Computed values

HSE06 predicts that ScAgGe (P-62m) (r2SCAN-optimized geometry) has a Fermi velocity averaged over the Fermi surface of 3.84 ×10⁵ m/s.
r²SCAN+rVV10//rev-vdW-DF2 gives the reaction TiCpCl3* + H* → TiCl3* + CpH* on Si-terminated TiSi(210) (axes b < c < a) (remark: the same calculation in rev-vdW-DF2 missed its lab check; the saddle is only one stage's, and another may be higher; a lower path, on which other bonds change too, may exist; a much lower path may exist; DFT didn't follow the whole path) an E_a relative to separately adsorbed reactants of 1.49 eV.